Calculated properties

Formula	Symmetry	Method	Remark	ΔHf [eV atom⁻¹]	experimental value
rhombohedral Sc6UO12	R-3, no. 148	DFT-PBEsol	-	-3.53	-
wurtzite InSb	-	PET-MAD-S 1.6 (machine-learned potential)	-	-0.23	InSb (zincblende, F-43m): formation enthalpy = -0.158 eV/atom (300 K)
trigonal TiMo3S2Se4Te2	P3m1, no. 156	GAM	doubtful: it includes the strain energy of another functional's geometry	-0.26	-
monoclinic VSnSe3Te	Cm, no. 8	SevenNet-l3i5 (machine-learned potential)	doubtful: it includes the strain energy of another functional's geometry	-0.40	-
tetragonal CrRh4	I4/m, no. 87	DFT-r2SCAN	-	-0.09	-
Zr3Mo3Ge2Si	P-62m	r2SCAN+rVV10	-	-0.65	-
tetragonal MgZrZn	P4/nmm, no. 129	r2SCAN+rVV10	-	-0.14	-
orthorhombic W3NbS6Te2	Imm2, no. 44	HSE06+D3(BJ)	-	-0.85	-
columbite-type CdNb2O6	-	MACE-MPA-0 (machine-learned potential)	-	-2.44	-
rhombohedral W5Al2C3	R-3m, no. 166	DFT-PBEsol	-	0.05	-
rhombohedral La2AlTe	R-3m, no. 166	DFT-r2SCAN	-	-1.00	-
tetragonal ZrTiCu	P4/nmm, no. 129	DFT-r2SCAN	-	-0.12	-
hexagonal W3Se4	P63/m, no. 176	optB88-vdW	doubtful: it includes the strain energy of another functional's geometry	-0.08	-
orthorhombic Cu2CaGeTe4	Ama2, no. 40	DFT-r2SCAN	doubtful: it includes the strain energy of another functional's geometry	-0.38	-
tetragonal BaCa3Se4	I4/mmm, no. 139	PBEsol+D3	doubtful: it includes the strain energy of another functional's geometry	-2.12	-
tetragonal Ba5Ga	P4/mmm, no. 123	optPBE-vdW	-	-0.13	-
tetragonal Sr2CdH6	I4/mmm, no. 139	DFT-HSE06	doubtful: it includes the strain energy of another functional's geometry	-0.32	-
rhombohedral HgGaSbSe	R3m, no. 160	SG4	-	-0.17	-
tetragonal Co5GaAs	P4/mmm, no. 123	PET-OMat-S (machine-learned potential)	-	-0.02	-
rhombohedral WSn3S4Se4	R3m, no. 160	mBEEF	doubtful: it includes the strain energy of another functional's geometry	-0.29	-
rhombohedral In4GaP5	R-3m, no. 166	MACE-MPA-0 (machine-learned potential)	-	0.00	-
hexagonal Mn3Ge	P63/mmc, no. 194	SCAN+rVV10	doubtful: it includes the strain energy of another functional's geometry	0.00	-
MoRh6Ga	P4/mmm	DFT-PBEsol	-	-0.33	-
rhombohedral LiFeF6	R-3, no. 148	DFT-PBEsol	-	-2.03	-